Computed values

Compound & Symmetry & Method & Result \\
\hline
MnCr2O4 & Fd-3m & r2SCAN+U & average vibrational frequency of the manganese atoms 209 cm⁻¹; average vibrational frequency of the chromium atoms 325 cm⁻¹; average vibrational frequency of the oxygen atoms 480 cm⁻¹ \\
bertrandite Be$_{4}$Si$_{2}$O$_{7}$(OH)$_{2}$ & - & r2SCAN meta-GGA & average vibrational frequency of the beryllium atoms 678 cm⁻¹; average vibrational frequency of the hydrogen atoms 1702 cm⁻¹; average vibrational frequency of the silicon atoms 605 cm⁻¹; average vibrational frequency of the oxygen atoms 540 cm⁻¹ \\
MgMn2(BO3)2 & R-3 & r2SCAN+U & average vibrational frequency of the magnesium atoms 323 cm⁻¹; average vibrational frequency of the manganese atoms 186 cm⁻¹; average vibrational frequency of the boron atoms 893 cm⁻¹; average vibrational frequency of the oxygen atoms 495 cm⁻¹ \\
Cd$_{2}$Br$_{3}$F & C2/m & r2SCAN+rVV10 & average vibrational frequency of the cadmium atoms 104 cm⁻¹; average vibrational frequency of the bromine atoms 109 cm⁻¹; average vibrational frequency of the fluorine atoms 246 cm⁻¹ \\
V2O5 & C2/m & r2SCAN+rVV10 & average vibrational frequency of the vanadium atoms 370 cm⁻¹; average vibrational frequency of the oxygen atoms 446 cm⁻¹ \\
ordered GeTe$_{0.25}$Se$_{0.75}$ & R3m & r2SCAN+rVV10 & average phonon wavenumber 116 cm⁻¹; Debye temperature Θ$_{D}$ based on the mean phonon frequency ⟨ω⟩ 223 K; maximum phonon gap width Δω$_{max}$ 0 cm⁻¹; ZPE 21.6 meV per atom; constant-volume specific heat capacity at 298 K 0.296 J/g·K \\
Ag$_{6}$TaF$_{12}$ & R$\bar{3}$ & r2SCAN meta-GGA & average vibrational frequency of the silver atoms 89 cm⁻¹; average vibrational frequency of the tantalum atoms 165 cm⁻¹; average vibrational frequency of the fluorine atoms 243 cm⁻¹ \\
HoN & Fm$\bar{3}$m & r2SCAN meta-GGA & average vibrational frequency of the holmium atoms 139 cm⁻¹; average vibrational frequency of the nitrogen atoms 417 cm⁻¹ \\
orthorhombic TmCoO3 & - & r2SCAN+U & average vibrational frequency of the thulium atoms 141 cm⁻¹; average vibrational frequency of the cobalt atoms 333 cm⁻¹; average vibrational frequency of the oxygen atoms 483 cm⁻¹ \\
ZnNiAlO$_{4}$ & C2/c & r2SCAN+U & average vibrational frequency of the zinc atoms 198 cm⁻¹; average vibrational frequency of the nickel atoms 316 cm⁻¹; average vibrational frequency of the aluminum atoms 414 cm⁻¹; average vibrational frequency of the oxygen atoms 498 cm⁻¹ \\
perovskite LaZrO$_{2}$N & - & r2SCAN meta-GGA & average vibrational frequency of the lanthanum atoms 119 cm⁻¹; average vibrational frequency of the zirconium atoms 219 cm⁻¹; average vibrational frequency of the oxygen atoms 376 cm⁻¹; average vibrational frequency of the nitrogen atoms 429 cm⁻¹ \\
pseudowollastonite (CaSiO$_{3}$) & C2/c & r2SCAN meta-GGA & average vibrational frequency of the calcium atoms 201 cm⁻¹; average vibrational frequency of the silicon atoms 595 cm⁻¹; average vibrational frequency of the oxygen atoms 483 cm⁻¹ \\
Hf$_{6}$Al$_{6}$N & Fd$\bar{3}$m & r2SCAN meta-GGA & average vibrational frequency of the hafnium atoms 125 cm⁻¹; average vibrational frequency of the aluminum atoms 289 cm⁻¹; average vibrational frequency of the nitrogen atoms 436 cm⁻¹ \\
LiNbO3-type FeScO$_{3}$ & - & r2SCAN+U & average vibrational frequency of the iron atoms 246 cm⁻¹; average vibrational frequency of the scandium atoms 279 cm⁻¹; average vibrational frequency of the oxygen atoms 429 cm⁻¹ \\
HfSe$_{3}$ & P2$_{1}$/m & r2SCAN+rVV10 & average vibrational frequency of the hafnium atoms 126 cm⁻¹; average vibrational frequency of the selenium atoms 152 cm⁻¹ \\
CaAg$_{2}$Te$_{2}$ & P$\bar{3}$m1 & r2SCAN+rVV10 & average vibrational frequency of the silver atoms 67 cm⁻¹; average vibrational frequency of the calcium atoms 152 cm⁻¹; average vibrational frequency of the tellurium atoms 101 cm⁻¹ \\
HfBe$_{5}$ & P6/mmm & r2SCAN meta-GGA & average vibrational frequency of the hafnium atoms 127 cm⁻¹; average vibrational frequency of the beryllium atoms 517 cm⁻¹ \\
triple perovskite Ba$_{3}$CoTa$_{2}$O$_{9}$ & - & r2SCAN+U & average vibrational frequency of the barium atoms 110 cm⁻¹; average vibrational frequency of the cobalt atoms 195 cm⁻¹; average vibrational frequency of the tantalum atoms 183 cm⁻¹; average vibrational frequency of the oxygen atoms 401 cm⁻¹ \\
Mg2B25 & P-4n2 & r2SCAN meta-GGA & average phonon wavenumber 667 cm⁻¹; Debye temperature Θ$_{D}$ based on the mean phonon frequency ⟨ω⟩ 1279 K; maximum phonon gap width Δω$_{max}$ 75 cm⁻¹; ZPE 124.0 meV per atom; constant-volume specific heat capacity at 298 K 0.992 J/g·K \\
CrN & P6$_{3}$/mmc & r2SCAN meta-GGA & average vibrational frequency of the chromium atoms 291 cm⁻¹; average vibrational frequency of the nitrogen atoms 555 cm⁻¹ \\
CrMo2Se4S2 & Pc & r2SCAN+rVV10 & average vibrational frequency of the chromium atoms 244 cm⁻¹; average vibrational frequency of the molybdenum atoms 237 cm⁻¹; average vibrational frequency of the selenium atoms 193 cm⁻¹; average vibrational frequency of the sulfur atoms 256 cm⁻¹ \\
KCdZn$_{2}$(BO$_{3}$)$_{2}$F & P$\bar{3}$1c & r2SCAN meta-GGA & average vibrational frequency of the potassium atoms 111 cm⁻¹; average vibrational frequency of the cadmium atoms 131 cm⁻¹; average vibrational frequency of the zinc atoms 194 cm⁻¹; average vibrational frequency of the boron atoms 897 cm⁻¹; average vibrational frequency of the oxygen atoms 492 cm⁻¹; average vibrational frequency of the fluorine atoms 223 cm⁻¹ \\
Zn$_{4}$MnTe$_{5}$ & I$\bar{4}$ & r2SCAN+rVV10 & average vibrational frequency of the zinc atoms 138 cm⁻¹; average vibrational frequency of the manganese atoms 161 cm⁻¹; average vibrational frequency of the tellurium atoms 114 cm⁻¹ \\
Y$_{3}$MnAu$_{5}$ & R$\bar{3}$ & r2SCAN meta-GGA & average vibrational frequency of the yttrium atoms 129 cm⁻¹; average vibrational frequency of the manganese atoms 147 cm⁻¹; average vibrational frequency of the gold atoms 72 cm⁻¹ \\